Calculations on the H_O substitution in the Mo(110)/amorphous Al2O3/Mo(110) sandwich containing 6.2 extra O per nm² (within the amorphous Al2O3 layer, d = 9.1 Å from the electrode's outermost plane, interface 1, 3 Al neighbours, 8.9×10¹³ cm^-2) with r²SCAN (remark: one site in one model; includes a wider rearrangement of the stack; a lone defect's would differ; not checked against measurements) yield a formation energy at the electrode's Fermi level (against H2 molecules and O2 molecules) of 6.17 eV.
With LAK, we obtain for an O vacancy in a stack of orthorhombic Hf0.5Zr0.5O2 between W(001) electrodes (in Hf0.5Zr0.5O2 (orthorhombic), d = 4.0 Å from the outer electrode plane at interface 2, bonded neighbors 1 Hf + 2 Zr, 7.5x10^13 cm^-2) (remark: one site in one model; not checked against measurements) a formation energy at the electrode's Fermi level (against O2 molecules) of 5.96 eV, a scavenging energy to move this site's O into the electrode (negative if favourable) (between the electrode's inner atoms) of 5.96 eV and an energy to move this site's O to the nearer interface (negative if favourable) of 1.05 eV.